Computed values

Within DFT-r2SCAN, HfZrNbVN<sub>4</sub> (P1) is found to have an average distance from Zr to its 6 nearest neighbors of 2.226 Å.
A Pd-for-Cu substitution in Pt-Ag-Cu-Al compound Pt<sub>3</sub>AgCu<sub>2</sub>Al<sub>2</sub> (Pmmm) (substituted fraction x = 1/8) was studied in DFT-PBEsol, where its average DOS within approximately ±0.4 eV of the Fermi level equals 0.236 states/eV per atom.
Within DFT-PBEsol, CeCd3 (I4/mmm) is found to have a net spin moment of 0.20 μ_B/atom.
Within DFT-r2SCAN, the Ti-V-Sn compound TiVSn (I4/mmm) is found to have an average DOS within approximately ±0.2 eV of the Fermi level of 0.633 states/eV per atom.
Within DFT-PBEsol, the (100) facet of calcium manganese iridium germanide (CaMnIrGe<sub>2</sub>) (I-4m2) (6.0-Å-thick slab) is found to have a net spin moment of 0.63 μ_B/atom.
Within DFT-PBEsol, the neutral C vacancy (next to 4 Sn) in Sn<sub>2</sub>Si<sub>2</sub>CGe<sub>3</sub> (Cmm2) (32 atoms per supercell, pure elements as reference) is found to have a ΔE<sub>f</sub> of -1.32 eV.
Within DFT-HSE06, Ga substituting for Pb in tetragonal PbTiO3 (P4mm) (25% Ga) (remark: doubtful) is found to have a calculated width of the largest electronic gap close to E<sub>F</sub> of 1.347 eV.
A Sb-for-Ir substitution in L12 NbIr<sub>3</sub> (substituted fraction x = 1/24) was studied in rev-vdW-DF2, where its average DOS within approximately ±0.4 eV of the Fermi level equals 0.425 states/eV per atom.
The (100) surface of GdAu2Si2 (I4/mmm) (8.5 Å film) was studied in BEEF-vdW, where its calculated band gap equals 0.00 eV.
A Re-for-Mo substitution in molybdenum nickel silicide (MoNi<sub>2</sub>Si<sub>3</sub>) (R3m) (substituted fraction x = 1/4) was studied in PET-OMat-S (machine-learned potential), where its ΔE<sub>sub</sub> equals 0.60 eV.
The (100) facet of indium gallium aluminum antimonide (In<sub>2</sub>Ga<sub>2</sub>AlSb<sub>5</sub>) (I-4m2) (6.7-Å-thick slab) was studied in DFT-r2SCAN, where its ionisation energy equals 4.79 eV.
The (100) facet of Y<sub>6</sub>SiTe<sub>3</sub>S<sub>2</sub> (C2/m) (10.0-Å-thick slab) was studied in DFT-PBEsol, where its work function Φ equals 2.72 eV.